Calculated properties

At the r2SCAN+DMFT at 600 K with J = 0.3 eV and a fixed double counting level, L12 FeNi3 (j: 0.3, double counting: fixed, bands: r2scan, kelvin: 600) (remark: with mostly assumed scattering) shows a paramagnetic DMFT electronic thermal conductivity at 600 K of 44.0 W m-1 K-1. According to AMSET without the carriers' screening of phonons (r2SCAN's bands fitted to HSE06's, with spin-orbit coupling), stannite-type Cu2HgSiTe4 (temperature: 300, bands: hse06, carriers: holes, doping: 19) has a p-type Seebeck coefficient S (10¹⁹ cm⁻³, 300 K, AMSET) of 254 μV K⁻¹, a peak thermoelectric power factor (PF) for holes calculated with AMSET at 300 K of 14.8 μW/(cm K²), a (S²σ)_max for hole doping along the highest-PF axis (AMSET, T = 300 K) of 14.9 μW/(cm K²), an AMSET peak σS² along the most favorable axis divided by σS² along the least favorable axis at equal p-type doping and 300 K of 1.0 and a figure of merit zT at 300 K and optimal hole doping, using an assumed value of κ_l of 0.34. At the r2SCAN level, hexagonal ScSe (P63/mmc) (spin-orbit: if heavy) shows a phonon contribution to the resistivity at T = 300 K along the best-conducting axis of 23.27 μΩ cm, a resistivity anisotropy ρ_max/ρ_min of 1.94, a ρ_ph(77 K) from Ziman's formula (r2SCAN, with any SOC correction) of 4.77 μΩ cm, a r2SCAN phonon-limited temperature coefficient of resistivity α at 300 K with any correction for spin-orbit coupling of 0.369 % per K, a Drude momentum relaxation time of electrons at 300 K in r2SCAN, with any spin-orbit coupling correction included of 11.1 fs and an unscreened plasma frequency (r2SCAN, spin-orbit corrected where applicable) of 3.59 eV. According to r2SCAN, hexagonal ScZr2B4C (P63/mmc) has an E_form of -0.96 eV atom⁻¹.